DFT results

trigonal Al3As2P in P3m1, No. 156 by DFT (PBEsol) -> bulk modulus B_0 76 GPa
rhombohedral C5Ta4V in R-3m, No. 166 by SevenNet-l3i5 (machine-learned potential) -> bulk modulus B_0 319 GPa
cubic AgZn in Pm-3m, No. 221, on the lattice of MnZn by DFT (PBE) -> bulk modulus B_0 187 GPa
monoclinic CaCd2Mg2S6Zn in Cm, No. 8 by DFT (PBEsol) -> bulk modulus B_0 57 GPa